MACE-MPA-0 (machine-learned potential) predicts that Ga₄AlBN₆ in R3, No. 146 (-1% uniaxial strain along [0001]) has an energy relative to the unstrained structure of 0.917 meV per atom and a σ_uniaxial (tensile > 0) of -2.833 GPa.
MACE-MPA-0 (machine-learned potential) predicts that ScInZr₂O₄ in Cmmm, No. 65 has a lowest optical-branch frequency at the BZ center (negative for an imaginary mode) of -88.95 1/cm.
DFT-HSE06 gives Ra2BaSr3Se6 in Cm a D_calc of 5.296 g cm⁻³, a mean nearest-neighbour distance of 3.212 Å, a unit-cell parameter a of 24.00 Å, a lattice parameter b of 4.604 Å, a lattice parameter c of 7.979 Å and a cell angle beta (conventional cell) of 109.4 °.
DFT-HSE06 predicts that MoTlOCl₄ in C2, No. 5 has a calculated band-gap energy of 1.75 eV.